Simulation summary

Compound	Functional	Exothermicity of the O₂ uptake reaction [eV per molecule]	First-step O₂ uptake by mass [%]
beta-AuSe	r²SCAN+rVV10	2.08	11.6